Computed values

compound	space group	case	measured	functional	calculated largest energy gap near the Fermi level [eV]	calculated E_LUMO − E_HOMO [eV]
Ba2ZrS2Te2	I4/mmm	-	-	r2SCAN0	1.476	1.476
orthorhombic barium silicide	-	Se_Si (site 3 of 3), 1-in-16 replacement	undoped BaSi2 (Pnma): band gap = 1.3 eV	RS-DDH	0.878	0.878